Simulation summary

Calculations on Ag2YLa(110) (P4/mmm) (7.7 Å thin film) with DFT-r2SCAN yield a surface energy σ of 0.9 J/m².
Calculations on ScCsS2(11-20) (R3m) (9.6 Å thin film) with r²SCAN+rVV10+SOC yield a surface energy σ of 0.6 J/m².
With DFT-r2SCAN, we obtain for HgCdSe2(010) (Cm) (8.7 Å thin film) a surface energy σ of 0.3 J/m².
Calculations on Rb2TeBr6(101) (I4/m) (12.4 Å thin film) with MACE-MPA-0+D3(BJ) (machine-learned potential) yield a surface energy σ of 0.1 J/m².